Simulation summary

Ba<sub>2</sub>Rh<sub>2</sub>Si<sub>5</sub>Ge (Amm2) | r²SCAN | formation energy: -0.56 eV/atom
HP3-silicon disulfide, [110], [001] shear strain component = +3.38% | GGA-PBEsol | frequency of the lowest Γ-point optical mode (negative values denote imaginary frequencies): 114.3 cm^-1 | mean electronic dielectric constant ε<sub>∞</sub>: 5.518 | mean long-wavelength refractive index: 2.349
Sr<sub>4</sub>SnTe<sub>5</sub> (R-3m) | GGA-PBEsol (remark: without LO-TO splitting) | highest Γ-point phonon frequency: 160 cm^-1
Ca<sub>2</sub>Mg<sub>4</sub>Te<sub>5</sub>S (C2/m) | r²SCAN | formation energy: -1.34 eV/atom
Mg<sub>2</sub>CdZnO<sub>4</sub> (P-4m2), under biaxial strain of +2% in the (001) plane | rMS-RPBEl | strain-induced change in total energy: 2.396 meV per atom | average in-plane stress (tensile positive): 1.268 GPa
BiSeO (I4/mmm) | r²SCAN | CBM effective mass: 0.28 m0
TiAuAl (F-43m) | r²SCAN (remark: without LO-TO splitting) | highest Γ-point phonon frequency: 278 cm^-1
GaAlNAs (P222<sub>1</sub>), +2% equibiaxial strain in (010), other strain components zero | rSCAN (remark: doubtful: the average over energy may be far from the value at the Fermi level itself, and can even change the other way) | mean density of states in a window of roughly ±0.2 eV centred on E<sub>F</sub>: 0.141 states/eV per atom
GaGeO<sub>3</sub> (P-31m), -2.4% [11-20] uniaxial strain | r²SCAN | static dielectric constant κ: 9.0
HfSn2S4Se2 (P-3m1) | r2SCAN+D3(BJ) | calculated band-gap energy: 1.14 eV
W2SnSe3S2Te (Cm) | optPBE-vdW | formation energy: -0.34 eV/atom
Sc<sub>4</sub>La<sub>3</sub>BiO<sub>12</sub> (P1), under biaxial strain of +1% in the (001) plane | r²SCAN | strain-induced change in total energy: 1.921 meV per atom | average in-plane stress (tensile positive): 2.271 GPa
ZrPtSe<sub>2</sub>Te<sub>2</sub> (C2/m) | optB88-vdW | mean atomic volume: 26.4 A^3/atom
As2Li3Lu (P-3m1, No. 164) | optB88-vdW | mean atomic volume: 17.1 A^3/atom
GeSi11C2 (R3m) | OFR2 (remark: doubtful: it includes the strain energy of another functional's geometry) | formation energy: 0.24 eV/atom
Sr<sub>2</sub>CuO<sub>3</sub> (distrontium cuprate) (Immm) | r²SCAN | mean density of states in a window of roughly ±0.2 eV centred on E<sub>F</sub>: 0.115 states/eV per atom